First-principles data

1. InGaZnO4 in a low-density amorphous state at 5.53 g/cm³, O atom (bonded to 1 In, 1 Ga and 2 Zn; 2.10 Å from the defect) at an O vacancy holding one H (charge +1; as H on metal; the missing O was bonded to 3 Ga and 1 Zn; nearest metals Ga at 2.1 Å, Zn at 2.2 Å, Ga at 2.4 Å, Ga at 2.5 Å and Ga at 3.1 Å): r²SCAN (remark: not checked against measurements; a learned potential made the glass; the structure isn't a minimum in HSE06; without the cell's charged background, about 0.2 eV higher per unit of positive charge; with the core hole its sign may differ) O 1s binding energy shift without final-state effects, relative to the O average in the defect-free film 0.26 eV, O 1s binding energy shift in the initial-state approximation, relative to the same atom without the defect 0.34 eV